Relaxed structures from a DFT study of Be on Au's site at the coherent twin boundary on (111) in Au (Fm-3m)

They can include metastable forms, forms that only their symmetry keeps from distorting, and reference structures, such as a clean host or a free molecule. Many lattices were held, and may come from another functional. Learned potentials proposed many of the starting structures, and made any amorphous part.

A periodic cell with the fault and a point defect at one site (167 Au and 1 Be atoms), relaxed in r2SCAN:
168
Lattice="8.7537 -5.054 0 0 10.108 0 0 0 33.4169" pbc="T T T"
Au 5.846 -3.375 2.384
Au 1.454 -0.84 2.389
Au 4.378 -0.843 2.366
Au 7.295 -0.841 2.366
Au 0 1.679 2.389
Au 2.908 1.679 2.384
Au 5.834 1.684 2.366
Au 1.459 4.213 2.366
Au 4.375 4.211 2.366
Au 7.3 4.214 2.389
Au 2.919 6.738 2.366
Au 0 6.75 2.384
Au 2.933 -1.693 4.742
Au 0 3.387 4.742
Au 5.821 3.361 4.742
Au 7.333 -4.234 4.82
Au 5.847 -1.69 4.754
Au 1.42 0.82 4.82
Au 4.366 0.836 4.754
Au 7.294 0.855 4.754
Au 2.907 3.364 4.754
Au 1.46 5.909 4.754
Au 4.387 5.89 4.754
Au 0 8.468 4.82
Au 7.343 -2.585 7.132
Au 4.388 -2.533 7.132
Be 0 0 7.132
Au 2.844 -0.013 7.132
Au 5.836 0 7.132
Au 1.411 2.469 7.132
Au 4.366 2.521 7.132
Au 7.321 2.598 7.132
Au 5.91 5.041 7.132
Au 0 5.067 7.132
Au 2.918 5.054 7.132
Au 1.433 7.652 7.132
Au 7.333 -4.234 9.443
Au 1.42 0.82 9.443
Au 0 8.468 9.443
Au 2.933 -1.693 9.522
Au 5.847 -1.69 9.51
Au 4.366 0.836 9.51
Au 7.294 0.855 9.51
Au 0 3.387 9.522
Au 2.907 3.364 9.51
Au 5.821 3.361 9.522
Au 1.46 5.909 9.51
Au 4.387 5.89 9.51
Au 5.846 -3.375 11.879
Au 1.454 -0.84 11.874
Au 4.378 -0.843 11.898
Au 7.295 -0.841 11.898
Au 0 1.679 11.874
Au 2.908 1.679 11.879
Au 5.834 1.684 11.898
Au 1.459 4.213 11.898
Au 4.375 4.211 11.898
Au 7.3 4.214 11.874
Au 2.919 6.738 11.898
Au 0 6.75 11.879
Au 4.379 -2.528 14.279
Au 7.296 -2.529 14.274
Au 0 0 14.271
Au 2.916 0 14.274
Au 5.836 0 14.281
Au 1.458 2.525 14.274
Au 4.375 2.526 14.279
Au 7.296 2.529 14.274
Au 0 5.057 14.279
Au 2.918 5.054 14.281
Au 5.838 5.054 14.274
Au 1.458 7.583 14.274
Au 7.295 -4.212 16.663
Au 2.918 -1.684 16.664
Au 5.837 -1.686 16.664
Au 1.458 0.842 16.663
Au 4.376 0.842 16.664
Au 7.295 0.844 16.664
Au 0 3.369 16.664
Au 2.917 3.368 16.664
Au 5.836 3.37 16.664
Au 1.459 5.898 16.664
Au 4.378 5.896 16.664
Au 0 8.424 16.663
Au 5.836 -3.369 19.053
Au 1.459 -0.842 19.053
Au 4.377 -0.842 19.052
Au 7.295 -0.842 19.052
Au 0 1.685 19.053
Au 2.918 1.685 19.053
Au 5.836 1.685 19.052
Au 1.459 4.212 19.052
Au 4.377 4.212 19.052
Au 7.295 4.212 19.053
Au 0 6.739 19.053
Au 2.918 6.739 19.052
Au 4.377 -2.527 21.441
Au 7.295 -2.527 21.44
Au 0 0 21.441
Au 2.918 0 21.44
Au 5.836 0 21.441
Au 1.459 2.527 21.44
Au 4.377 2.527 21.441
Au 7.294 2.527 21.44
Au 0 5.054 21.441
Au 2.918 5.054 21.441
Au 5.836 5.054 21.44
Au 1.459 7.581 21.44
Au 7.294 -4.211 23.84
Au 2.917 -1.684 23.84
Au 5.837 -1.685 23.84
Au 1.46 0.843 23.84
Au 4.377 0.842 23.84
Au 7.294 0.843 23.84
Au 0 3.368 23.84
Au 2.917 3.369 23.84
Au 5.837 3.37 23.84
Au 1.459 5.897 23.84
Au 4.377 5.896 23.84
Au 0 8.423 23.84
Au 4.377 -2.527 26.24
Au 7.295 -2.527 26.24
Au 0 0 26.239
Au 2.918 0 26.24
Au 5.836 0 26.24
Au 1.459 2.527 26.24
Au 4.377 2.527 26.24
Au 7.294 2.527 26.24
Au 0 5.054 26.24
Au 2.918 5.054 26.24
Au 5.836 5.054 26.24
Au 1.459 7.581 26.24
Au 5.836 -3.369 28.628
Au 1.459 -0.842 28.628
Au 4.377 -0.842 28.628
Au 7.295 -0.842 28.628
Au 0 1.685 28.628
Au 2.918 1.685 28.628
Au 5.836 1.685 28.628
Au 1.459 4.212 28.628
Au 4.377 4.212 28.628
Au 7.295 4.212 28.628
Au 0 6.739 28.628
Au 2.918 6.739 28.628
Au 7.295 -4.212 31.018
Au 2.918 -1.684 31.017
Au 5.837 -1.686 31.016
Au 1.458 0.842 31.018
Au 4.376 0.842 31.016
Au 7.295 0.844 31.016
Au 0 3.369 31.017
Au 2.917 3.368 31.016
Au 5.836 3.37 31.017
Au 1.459 5.898 31.016
Au 4.378 5.896 31.016
Au 0 8.424 31.018
Au 4.379 -2.528 33.402
Au 7.296 -2.529 33.407
Au 0 0 33.409
Au 2.916 0 33.407
Au 5.836 0 33.399
Au 1.458 2.525 33.407
Au 4.375 2.526 33.402
Au 7.296 2.529 33.407
Au 0 5.057 33.402
Au 2.918 5.054 33.399
Au 5.838 5.054 33.407
Au 1.458 7.583 33.407

A periodic cell with the fault and a point defect at one site (167 Au and 1 Be atoms), relaxed in r2SCAN:
168
Lattice="8.7537 -5.054 0 0 10.108 0 0 0 33.4169" pbc="T T T"
Au 7.305 -2.533 0
Au 0.004 0.002 0.003
Au 2.914 0.002 0.003
Au 1.459 2.522 0.003
Au 4.367 2.521 0
Au 1.459 7.593 0
Au 5.85 -3.378 2.373
Au 4.392 -0.851 2.356
Au 7.309 -0.85 2.373
Au 1.459 -0.796 2.431
Au 0.04 1.661 2.431
Au 2.877 1.661 2.431
Au 5.822 1.676 2.373
Au 1.459 4.229 2.356
Au 4.363 4.204 2.373
Au 7.28 4.203 2.356
Au 0 6.755 2.373
Au 2.918 6.755 2.373
Au 7.366 -4.212 4.737
Au 5.837 -1.686 4.737
Au 2.883 -1.623 4.737
Be 1.459 0.842 4.737
Au 4.306 0.842 4.737
Au 7.295 0.842 4.734
Au 0.036 3.308 4.737
Au 2.882 3.308 4.737
Au 5.834 3.368 4.737
Au 1.459 5.898 4.737
Au 4.377 5.896 4.734
Au 0.035 8.485 4.737
Au 4.364 -2.52 7.109
Au 7.281 -2.519 7.132
Au 0.039 0.022 7.055
Au 2.879 0.022 7.055
Au 5.823 0.008 7.109
Au 1.459 2.482 7.055
Au 4.39 2.535 7.132
Au 7.308 2.534 7.109
Au 0 5.039 7.109
Au 2.918 5.039 7.109
Au 5.849 5.062 7.109
Au 1.459 7.565 7.132
Au 7.301 -4.215 9.5
Au 2.918 -1.677 9.5
Au 5.832 -1.683 9.511
Au 1.459 0.842 9.496
Au 4.37 0.839 9.5
Au 7.295 0.842 9.503
Au 0.007 3.366 9.5
Au 2.911 3.366 9.5
Au 5.839 3.371 9.511
Au 1.459 5.892 9.511
Au 4.377 5.896 9.503
Au 0 8.431 9.5
Au 5.836 -3.37 11.891
Au 1.459 -0.842 11.889
Au 4.375 -0.841 11.892
Au 7.295 -0.842 11.891
Au 0 1.684 11.889
Au 2.918 1.684 11.889
Au 5.836 1.684 11.891
Au 1.459 4.209 11.892
Au 4.377 4.212 11.891
Au 7.297 4.213 11.892
Au 0 6.739 11.891
Au 2.918 6.739 11.891
Au 4.376 -2.527 14.279
Au 7.295 -2.527 14.279
Au 0 0 14.28
Au 2.917 0 14.28
Au 5.835 0 14.279
Au 1.459 2.526 14.28
Au 4.377 2.527 14.279
Au 7.295 2.527 14.279
Au 0 5.053 14.279
Au 2.918 5.053 14.279
Au 5.836 5.054 14.279
Au 1.459 7.581 14.279
Au 7.295 -4.212 16.668
Au 2.918 -1.685 16.668
Au 5.836 -1.685 16.667
Au 1.459 0.842 16.668
Au 4.377 0.842 16.668
Au 7.295 0.842 16.667
Au 0 3.369 16.668
Au 2.918 3.369 16.668
Au 5.836 3.369 16.667
Au 1.459 5.897 16.667
Au 4.377 5.896 16.667
Au 0 8.423 16.668
Au 5.836 -3.369 19.056
Au 1.459 -0.842 19.058
Au 4.377 -0.842 19.057
Au 7.294 -0.842 19.056
Au 0 1.684 19.058
Au 2.918 1.684 19.058
Au 5.836 1.685 19.056
Au 1.459 4.212 19.057
Au 4.377 4.212 19.056
Au 7.295 4.212 19.057
Au 0 6.738 19.056
Au 2.918 6.738 19.056
Au 4.376 -2.527 21.446
Au 7.294 -2.527 21.446
Au -0.001 0 21.446
Au 2.919 0 21.446
Au 5.836 0.001 21.446
Au 1.459 2.528 21.446
Au 4.377 2.527 21.446
Au 7.295 2.527 21.446
Au 0 5.054 21.446
Au 2.918 5.054 21.446
Au 5.836 5.055 21.446
Au 1.459 7.581 21.446
Au 7.295 -4.212 23.846
Au 2.918 -1.685 23.846
Au 5.836 -1.685 23.846
Au 1.459 0.842 23.844
Au 4.377 0.842 23.846
Au 7.295 0.842 23.846
Au 0 3.37 23.846
Au 2.918 3.37 23.846
Au 5.835 3.369 23.846
Au 1.459 5.897 23.846
Au 4.377 5.896 23.846
Au 0 8.423 23.846
Au 4.377 -2.527 26.246
Au 7.295 -2.527 26.245
Au 0.001 0 26.246
Au 2.917 0 26.246
Au 5.836 0 26.246
Au 1.459 2.526 26.246
Au 4.376 2.527 26.245
Au 7.295 2.527 26.246
Au 0 5.054 26.246
Au 2.918 5.054 26.246
Au 5.836 5.054 26.246
Au 1.459 7.581 26.245
Au 5.837 -3.37 28.634
Au 1.459 -0.842 28.636
Au 4.376 -0.842 28.634
Au 7.296 -0.844 28.634
Au 0.001 1.684 28.636
Au 2.917 1.684 28.636
Au 5.834 1.684 28.634
Au 1.459 4.211 28.634
Au 4.376 4.21 28.634
Au 7.295 4.212 28.634
Au 0.001 6.74 28.634
Au 2.917 6.74 28.634
Au 7.297 -4.212 31.025
Au 2.917 -1.683 31.025
Au 5.838 -1.686 31.02
Au 1.459 0.842 31.026
Au 4.375 0.842 31.025
Au 7.295 0.842 31.015
Au 0.001 3.368 31.025
Au 2.917 3.368 31.025
Au 5.834 3.368 31.02
Au 1.459 5.899 31.02
Au 4.377 5.896 31.015
Au 0 8.425 31.025
Au 4.38 -2.529 33.401
Au 5.839 -0.001 33.401
Au 7.292 2.525 33.401
Au 0 5.057 33.401
Au 2.918 5.057 33.401
Au 5.833 5.053 33.401

A periodic cell with the fault and a point defect at one site (167 Au and 1 Be atoms), relaxed in r2SCAN:
168
Lattice="8.7537 -5.054 0 0 10.108 0 0 0 33.4169" pbc="T T T"
Au 2.918 0.045 0.043
Au 1.498 2.504 0.043
Au 4.338 2.504 0.043
Au 5.836 -3.369 2.353
Au 1.494 -0.781 2.354
Au 4.341 -0.781 2.354
Au 7.295 -0.843 2.353
Au 0.071 1.685 2.354
Be 2.918 1.685 2.355
Au 5.765 1.685 2.354
Au 1.495 4.15 2.354
Au 4.341 4.15 2.354
Au 7.294 4.211 2.353
Au 0 6.739 2.353
Au 2.918 6.739 2.353
Au 7.306 -4.206 4.718
Au 5.825 -1.677 4.718
Au 8.741 -1.678 4.737
Au 7.283 0.848 4.718
Au 1.498 0.865 4.666
Au 4.338 0.865 4.666
Au 2.918 3.325 4.666
Au 5.848 3.376 4.737
Au 1.46 5.883 4.718
Au 4.376 5.883 4.718
Au 0.011 8.43 4.718
Au 2.918 8.409 4.737
Au 4.378 -2.528 7.119
Au 7.293 -2.528 7.119
Au 0.007 0.004 7.105
Au 2.918 0.005 7.104
Au 5.829 0.004 7.105
Au 1.464 2.524 7.104
Au 4.372 2.524 7.104
Au 7.296 2.526 7.119
Au 2.918 5.046 7.105
Au 0 5.056 7.119
Au 5.836 5.056 7.119
Au 1.457 7.58 7.119
Au 7.296 -4.212 9.513
Au 2.918 -1.683 9.511
Au 5.835 -1.684 9.513
Au 1.459 0.843 9.509
Au 4.377 0.843 9.509
Au 7.294 0.842 9.513
Au 0.001 3.369 9.511
Au 2.918 3.369 9.509
Au 5.834 3.369 9.511
Au 1.46 5.895 9.513
Au 4.376 5.895 9.513
Au 0.001 8.424 9.513
Au 5.836 -3.369 11.9
Au 1.459 -0.842 11.899
Au 4.377 -0.842 11.899
Au 7.295 -0.842 11.898
Au 0 1.684 11.899
Au 2.918 1.685 11.898
Au 5.835 1.684 11.899
Au 1.459 4.211 11.899
Au 4.376 4.211 11.899
Au 7.295 4.212 11.898
Au 0 6.739 11.9
Au 2.918 6.739 11.898
Au 4.377 -2.527 14.286
Au 7.295 -2.527 14.286
Au 0 0 14.287
Au 2.918 0 14.287
Au 5.836 0 14.287
Au 1.459 2.527 14.287
Au 4.377 2.527 14.287
Au 7.294 2.527 14.286
Au 0 5.054 14.286
Au 2.918 5.054 14.287
Au 5.836 5.054 14.286
Au 1.459 7.581 14.286
Au 7.295 -4.211 16.674
Au 2.918 -1.685 16.674
Au 5.835 -1.685 16.674
Au 1.459 0.842 16.675
Au 4.377 0.842 16.675
Au 7.295 0.843 16.674
Au -0.001 3.37 16.674
Au 2.918 3.369 16.675
Au 5.836 3.37 16.674
Au 1.459 5.896 16.674
Au 4.377 5.896 16.674
Au 0 8.423 16.674
Au 5.836 -3.369 19.062
Au 1.459 -0.843 19.062
Au 4.377 -0.843 19.062
Au 7.295 -0.842 19.062
Au 0 1.685 19.062
Au 2.918 1.685 19.062
Au 5.836 1.685 19.062
Au 1.459 4.212 19.062
Au 4.377 4.212 19.062
Au 7.295 4.212 19.062
Au 0 6.739 19.062
Au 2.918 6.739 19.062
Au 4.377 -2.527 21.449
Au 7.295 -2.527 21.449
Au 0 0 21.45
Au 2.918 0 21.449
Au 5.836 0 21.45
Au 1.459 2.527 21.449
Au 4.377 2.527 21.449
Au 7.295 2.527 21.449
Au 0 5.054 21.449
Au 2.918 5.054 21.45
Au 5.836 5.054 21.449
Au 1.459 7.581 21.449
Au 7.295 -4.211 23.848
Au 2.918 -1.684 23.847
Au 5.836 -1.685 23.848
Au 1.459 0.843 23.847
Au 4.376 0.843 23.847
Au 7.295 0.843 23.848
Au 0 3.369 23.847
Au 2.918 3.369 23.847
Au 5.836 3.369 23.847
Au 1.459 5.896 23.848
Au 4.377 5.896 23.848
Au 0 8.423 23.848
Au 4.376 -2.526 26.246
Au 7.296 -2.527 26.246
Au 0.001 0 26.246
Au 2.918 0 26.247
Au 5.835 0 26.246
Au 1.459 2.527 26.247
Au 4.377 2.527 26.247
Au 7.294 2.527 26.246
Au 0.001 5.053 26.246
Au 2.918 5.053 26.246
Au 5.835 5.053 26.246
Au 1.459 7.582 26.246
Au 5.836 -3.369 28.629
Au 1.459 -0.841 28.636
Au 4.376 -0.841 28.636
Au 7.296 -0.843 28.632
Au 0.001 1.685 28.636
Au 2.918 1.685 28.636
Au 5.835 1.685 28.636
Au 1.46 4.211 28.636
Au 4.376 4.211 28.636
Au 7.294 4.211 28.632
Au 0 6.739 28.629
Au 2.918 6.74 28.632
Au 2.918 -1.674 31.029
Au 5.837 -1.686 31.015
Au 1.463 0.845 31.031
Au 4.372 0.845 31.031
Au 7.297 0.842 31.015
Au 0.009 3.364 31.029
Au 2.918 3.364 31.031
Au 5.827 3.364 31.029
Au 8.752 3.368 31.015
Au 1.458 5.898 31.015
Au 4.378 5.898 31.015
Au 7.293 5.896 31.015
Au 4.376 -2.514 33.405
Au 7.307 -2.533 33.405
Au 5.849 -0.007 33.387
Au 7.283 2.521 33.405
Au 0.011 5.047 33.405
Au 5.825 5.047 33.405
Au 8.741 5.047 33.387
Au 2.918 5.069 33.387
Au 1.46 7.594 33.405

A periodic cell with the fault and a point defect at one site (167 Au and 1 Be atoms), relaxed in r2SCAN:
168
Lattice="8.7537 -5.054 0 0 10.108 0 0 0 33.4169" pbc="T T T"
Au 7.296 -0.855 2.335
Au 1.42 -0.82 2.281
Au 4.365 -0.836 2.335
Au 0 1.64 2.281
Au 5.847 1.692 2.335
Au 1.458 4.199 2.335
Au 4.389 4.218 2.335
Au 7.334 4.234 2.281
Au 2.907 6.746 2.335
Au 5.823 -3.362 2.352
Au 2.93 1.692 2.352
Au 0 6.724 2.352
Au 7.299 -4.214 4.709
Au 2.909 -1.68 4.71
Au 5.835 -1.683 4.724
Au 1.454 0.84 4.709
Au 4.379 0.843 4.724
Au 7.294 0.84 4.724
Au 0 3.359 4.71
Au 2.919 3.371 4.724
Au 5.845 3.374 4.71
Au 1.46 5.894 4.724
Au 4.375 5.897 4.724
Au 0 8.429 4.709
Au 4.377 -2.527 7.118
Au 7.295 -2.528 7.114
Au 0 0 7.115
Au 2.917 0 7.114
Au 5.836 0 7.121
Au 1.458 2.526 7.114
Au 4.377 2.527 7.118
Au 7.295 2.528 7.114
Au 0 5.054 7.118
Au 2.918 5.054 7.121
Au 5.837 5.054 7.114
Au 1.459 7.582 7.114
Au 7.295 -4.212 9.514
Au 2.918 -1.684 9.514
Au 5.837 -1.685 9.515
Au 1.458 0.842 9.514
Au 4.376 0.842 9.515
Au 7.295 0.843 9.515
Au 0 3.369 9.514
Au 2.917 3.369 9.515
Au 5.836 3.37 9.514
Au 1.459 5.897 9.515
Au 4.378 5.896 9.515
Au 0 8.424 9.514
Au 5.836 -3.369 11.903
Au 1.459 -0.842 11.903
Au 4.377 -0.842 11.902
Au 7.295 -0.843 11.902
Au 0 1.685 11.903
Au 2.918 1.685 11.903
Au 5.836 1.685 11.902
Au 1.459 4.211 11.902
Au 4.377 4.212 11.902
Au 7.295 4.212 11.903
Au 0 6.739 11.903
Au 2.918 6.739 11.902
Au 4.377 -2.527 14.29
Au 7.295 -2.527 14.291
Au 0 0 14.291
Au 2.918 0 14.291
Au 5.836 0 14.29
Au 1.459 2.527 14.291
Au 4.377 2.527 14.29
Au 7.295 2.527 14.291
Au 0 5.054 14.29
Au 2.918 5.054 14.29
Au 5.835 5.054 14.291
Au 1.459 7.581 14.291
Au 7.295 -4.211 16.678
Au 2.918 -1.685 16.678
Au 5.836 -1.685 16.678
Au 1.459 0.842 16.678
Au 4.377 0.842 16.678
Au 7.294 0.843 16.678
Au 0 3.369 16.678
Au 2.917 3.369 16.678
Au 5.836 3.369 16.678
Au 1.459 5.897 16.678
Au 4.377 5.896 16.678
Au 0 8.423 16.678
Au 5.835 -3.369 19.066
Au 1.459 -0.842 19.066
Au 4.377 -0.842 19.066
Au 7.295 -0.842 19.066
Au 0 1.684 19.066
Au 2.919 1.685 19.066
Au 5.836 1.685 19.066
Au 1.459 4.212 19.066
Au 4.377 4.212 19.066
Au 7.295 4.212 19.066
Au 0 6.738 19.066
Au 2.918 6.739 19.066
Au 4.377 -2.527 21.454
Au 7.295 -2.527 21.453
Au 0 0 21.454
Au 2.918 0 21.453
Au 5.836 0 21.455
Au 1.459 2.527 21.453
Au 4.377 2.527 21.454
Au 7.295 2.527 21.453
Au 0 5.054 21.454
Au 2.918 5.054 21.455
Au 5.836 5.054 21.453
Au 1.459 7.581 21.453
Au 7.295 -4.212 23.853
Au 2.917 -1.684 23.851
Au 5.837 -1.686 23.852
Au 1.459 0.842 23.853
Au 4.376 0.842 23.852
Au 7.295 0.844 23.852
Au 0 3.368 23.851
Au 2.917 3.368 23.852
Au 5.837 3.37 23.851
Au 1.459 5.898 23.852
Au 4.378 5.896 23.852
Au 0 8.423 23.853
Au 4.378 -2.528 26.248
Au 5.836 0 26.246
Au 4.376 2.526 26.248
Au 0 5.055 26.248
Au 2.918 5.054 26.246
Au 7.296 -2.528 26.252
Au 0 0 26.252
Au 2.917 0 26.252
Au 1.458 2.526 26.252
Au 7.295 2.528 26.252
Au 5.837 5.054 26.252
Au 1.458 7.582 26.252
Au 5.845 -3.374 28.645
Au 1.455 -0.84 28.646
Au 4.379 -0.843 28.631
Au 7.294 -0.84 28.631
Au 0 1.68 28.646
Au 2.909 1.68 28.645
Au 5.835 1.683 28.631
Au 1.46 4.214 28.631
Au 4.375 4.211 28.631
Au 7.299 4.214 28.646
Au 0 6.749 28.645
Au 2.919 6.737 28.631
Au 2.93 -1.692 31.004
Au 5.847 -1.692 31.021
Au 4.365 0.836 31.021
Au 7.296 0.855 31.021
Au 0 3.383 31.004
Au 2.907 3.362 31.021
Au 5.824 3.362 31.004
Au 1.458 5.909 31.021
Au 4.389 5.89 31.021
Au 7.334 -4.234 31.075
Au 1.42 0.82 31.075
Au 0 8.468 31.075
Au 7.331 -2.589 33.386
Au 4.377 -2.527 33.386
Be 0 0 33.386
Au 2.846 0 33.386
Au 5.836 0 33.386
Au 1.423 2.465 33.386
Au 4.377 2.527 33.386
Au 7.331 2.589 33.386
Au 0 5.054 33.386
Au 2.918 5.054 33.386
Au 5.907 5.054 33.386
Au 1.423 7.643 33.386

A periodic cell with the fault and a point defect at one site (167 Au and 1 Be atoms), relaxed in r2SCAN:
168
Lattice="8.7537 -5.054 0 0 10.108 0 0 0 33.4169" pbc="T T T"
Au 4.404 -0.859 2.358
Au 7.308 -0.862 2.362
Au 0.006 1.661 2.387
Au 2.937 1.672 2.356
Au 5.858 1.677 2.357
Au 1.472 4.187 2.357
Au 4.395 4.201 2.362
Au 7.313 4.209 2.387
Au 0.015 6.719 2.356
Au 2.94 6.715 2.358
Au 5.872 6.712 2.405
Au 1.483 9.246 2.353
Au 8.75 -1.684 4.747
Au 1.488 0.827 4.739
Au 4.393 0.829 4.742
Au 5.829 3.363 4.747
Au 1.473 5.88 4.742
Au 0.022 8.397 4.739
Au 2.964 8.391 4.726
Au 5.865 -1.717 4.76
Au 7.294 0.836 4.751
Au 2.918 3.364 4.751
Au 4.414 5.879 4.76
Au 7.406 5.826 4.938
Be 0.439 9.849 6.636
Au 2.838 -0.002 7.141
Au 5.819 0.037 7.135
Au 8.736 0.016 7.131
Au 1.351 2.426 7.123
Au 4.349 2.526 7.131
Au 7.323 2.662 7.123
Au 2.873 5.041 7.135
Au 1.416 7.642 7.141
Au 4.355 7.588 7.146
Au 7.269 -2.533 7.169
Au 5.823 5.071 7.169
Au 5.815 -1.668 9.532
Au 8.729 -1.673 9.522
Au 1.391 0.83 9.476
Au 4.354 0.848 9.519
Au 7.285 0.873 9.507
Au 2.881 3.354 9.507
Au 5.809 3.376 9.522
Au 8.726 3.426 9.476
Au 1.437 5.905 9.519
Au 4.347 5.898 9.532
Au 7.279 5.9 9.493
Au 2.901 8.427 9.537
Au 8.733 -3.366 11.888
Au 4.358 -0.833 11.91
Au 7.278 -0.83 11.904
Au 2.895 1.687 11.893
Au 5.818 1.69 11.903
Au 8.735 1.695 11.893
Au 1.44 4.216 11.903
Au 4.353 4.211 11.904
Au 7.277 4.219 11.888
Au 2.896 6.742 11.91
Au 5.812 6.747 11.911
Au 1.434 9.274 11.888
Au 7.282 -2.524 14.282
Au 2.899 0.003 14.284
Au 5.821 0.003 14.292
Au 8.739 0.007 14.289
Au 1.442 2.529 14.282
Au 4.359 2.528 14.289
Au 7.279 2.532 14.282
Au 2.902 5.057 14.292
Au 5.822 5.054 14.282
Au 8.737 5.058 14.28
Au 1.442 7.588 14.284
Au 4.36 7.585 14.297
Au 5.826 -1.685 16.673
Au 8.742 -1.684 16.67
Au 1.446 0.843 16.67
Au 4.363 0.843 16.673
Au 7.283 0.846 16.672
Au 2.904 3.369 16.672
Au 5.824 3.371 16.67
Au 8.741 3.372 16.67
Au 1.447 5.899 16.673
Au 4.367 5.896 16.673
Au 7.283 5.897 16.669
Au 2.904 8.425 16.675
Au 8.744 -3.37 19.057
Au 4.368 -0.843 19.058
Au 7.286 -0.843 19.058
Au 2.909 1.685 19.058
Au 5.827 1.685 19.058
Au 8.744 1.684 19.058
Au 1.449 4.211 19.058
Au 4.368 4.211 19.058
Au 7.285 4.212 19.057
Au 2.909 6.737 19.058
Au 5.827 6.738 19.059
Au 1.449 9.266 19.059
Au 7.289 -2.529 21.444
Au 2.912 -0.003 21.443
Au 5.83 -0.002 21.443
Au 8.747 -0.001 21.444
Au 1.452 2.525 21.443
Au 4.369 2.525 21.444
Au 7.288 2.525 21.443
Au 2.912 5.052 21.443
Au 5.829 5.051 21.444
Au 8.747 5.052 21.444
Au 1.453 7.579 21.443
Au 4.371 7.579 21.445
Au 5.832 -1.687 23.841
Au 8.749 -1.689 23.841
Au 1.455 0.839 23.84
Au 4.372 0.838 23.841
Au 7.29 0.84 23.841
Au 2.912 3.366 23.841
Au 5.832 3.367 23.841
Au 8.75 3.366 23.84
Au 1.455 5.894 23.841
Au 4.372 5.892 23.841
Au 7.289 5.894 23.841
Au 2.913 8.42 23.84
Au 7.293 -2.532 26.239
Au 2.917 -0.006 26.237
Au 5.834 -0.004 26.238
Au 8.752 -0.004 26.237
Au 1.457 2.523 26.238
Au 4.374 2.522 26.237
Au 7.293 2.522 26.238
Au 2.916 5.049 26.238
Au 5.834 5.049 26.239
Au 8.752 5.049 26.235
Au 1.458 7.576 26.237
Au 4.376 7.576 26.237
Au 4.382 -0.85 28.623
Au 7.298 -0.85 28.624
Au 0.002 1.676 28.623
Au 2.921 1.676 28.622
Au 5.839 1.679 28.624
Au 1.461 4.203 28.624
Au 4.38 4.204 28.624
Au 7.298 4.205 28.623
Au 0.004 6.732 28.622
Au 2.922 6.73 28.623
Au 5.839 6.731 28.626
Au 1.462 9.258 28.622
Au 5.845 -1.696 31.014
Au 1.466 0.831 31.01
Au 4.385 0.832 31.007
Au 7.303 0.834 31.007
Au 0.005 3.356 31.011
Au 2.924 3.357 31.007
Au 5.845 3.363 31.011
Au 1.467 5.885 31.007
Au 4.387 5.885 31.014
Au 7.303 5.886 31.015
Au 0.009 8.415 31.01
Au 2.927 8.412 31.006
Au 7.306 -2.545 33.408
Au 2.934 -0.014 33.39
Au 5.851 -0.012 33.392
Au 1.469 2.51 33.394
Au 4.392 2.517 33.389
Au 7.31 2.518 33.394
Au 0.011 5.038 33.389
Au 2.931 5.038 33.392
Au 5.852 5.045 33.408
Au 1.474 7.565 33.39
Au 4.393 7.566 33.399
Au 0.013 10.095 33.403
